First-principles data

compound  symmetry  method  result
ZrNbTc  P4/nmm  r2SCAN  calculated density 8.69 g/cm3; energy above the lowest-energy combination of other phases 14 meV atom⁻¹; total DOS at the Fermi energy 0.80 per eV per atom
CoAl3O6  R3  r2SCAN with the gap of HSE06, with independent particles  imaginary refractive index k of the film at 193 nm 0.48; Re(ñ) of the film at 193 nm 2.83
Lu3S4  I4/mmm  r2SCAN  bulk modulus 87 GPa
CaAs2P  P-1  r2SCAN+rVV10  calculated density 4.18 g/cm3; energy above the lowest-energy combination of other phases 27 meV atom⁻¹; E_coh per atom 3.66 eV atom⁻¹; total DOS at the Fermi energy 0.03 per eV per atom
Sc4ZnAl3  Im-3m  r2SCAN  elastic shear modulus 50 GPa; Young's modulus 124 GPa
SrAgBi  P63/mmc  r2SCAN  elastic shear modulus 25 GPa; Young's modulus 63 GPa
pyrochlore La2Hf2O7  Fd-3m  PBEsol  magnetic moment per atom 0.0 μ_B/atom
Rb3Li2Sn9  Immm  Eliashberg theory (on r2SCAN's linear response, with PBEsol's spin-orbit correction)  linear specific heat coefficient γ_el (r2SCAN, incl. any SOC correction) 17.32 mJ/(mol K²); anisotropic Migdal–Eliashberg critical temperature T_c (r²SCAN, SOC-corrected where applicable) 1.8 K; EPC constant λ 0.67; isotropic Eliashberg T_c (r2SCAN, SOC-corrected where applicable) 1.8 K; superconducting gap variation across the Fermi surface (r2SCAN, SOC-corrected where applicable) 43 %; r2SCAN London penetration depth λ_L in the clean limit, including any SOC correction 77 nm